Calculated properties

[r²SCAN shifted to the HSE06 gap] sodium potassium fluorosilicate (KNaSiF6) (#62): n∞ = 1.35, high-frequency dielectric constant = 1.82, refractive index at a wavelength of 589 nm = 1.35, optical birefringence (λ → ∞) = 0.001, birefringence at 589 nm = 0.001, Vd = 140
[r2SCAN meta-GGA] LaMgZn2 (#225): wavelength of the reflectance dip = 510 nm, minimum reflectance of the dip = 53 %